{"compound": "gas-phase ligand exchange MoOF₄ + CH₃CH(CH₃)OH → MoO(CH₃CH(CH₃)O)F₃ + HF", "method": "transition-state theory with Eckart tunneling on CCSD(T)//ωB97X-D3(BJ)", "remark": "the same calculation in ωB97M-V missed its lab check on rates; its basis overbinds saddles with such heavy atoms, so the barrier is probably too low", "log10 of the rate constant in cm³ molecule⁻¹ s⁻¹ (100 °C, high-pressure limit)": -14.2, "log10 of the rate constant in cm³ molecule⁻¹ s⁻¹ (200 °C, high-pressure limit)": -14.4, "log10 of the rate constant in cm³ molecule⁻¹ s⁻¹ (300 °C, high-pressure limit)": -14.5, "log10 of the rate constant in cm³ molecule⁻¹ s⁻¹ (400 °C, high-pressure limit)": -14.5}
{"compound": "bare TiN(100)", "system": "one impact of a neutral 25 eV Kr atom, incident along the normal, aimed at a point 0.1 Å from the highest Ti atom, on a line that passes 0.10 Å from Ti 0.2 Å below the top and 0.10 Å from N 2.2 Å below the top, slab at 0 K, at the moment of the greatest force on the projectile", "method": "r2SCAN molecular dynamics", "remark": "one trajectory, not a mean", "force on the projectile [eV/Å]": 39.9, "distance from the projectile to the nearest Ti atom [Å]": 1.72, "depth of the projectile (below the host's highest atom, negative above it) [Å]": -1.37, "kinetic energy of the projectile [eV]": 8.74}